Simulation summary

compound; system; method; remark; shortest Ni-Ni bond length in the cluster [Å]; shortest distance to a surface N atom [Å]; sum of the Bader charges of the cluster atoms [e]; net spin magnetisation of the cluster by Hirshfeld partitioning [Bohr magnetons]; cluster–substrate binding energy excluding the relaxation of the detached cluster (positive = bound) [eV]
a 4-atom Ni cluster on β-Si3N4(10-10) with 4.5 NH2 and 4.5 NH per nm²; lowest heaped or upright form; r2SCAN+rVV10; an atom lies within the surface; 2.24; 1.97; -0.09; 3.8; 3.89